Simulation summary

Calculations on a surface Ru atom (bonded to 6 Al and 4 Ru, and to N of the adsorbate; level with the adsorbate-free surface's top heavy atom; one of 2 alike) beside intact adsorbed NH on clean RuAl(110) slab (surface coverage 1.00 nm⁻²) with RPBE ΔSCF on r2SCAN+rVV10 geometries (remark: its lab check passed, but had no case like this) yield a Ru 3d5/2 relative binding energy (substrate line set to zero) of 0.34 eV.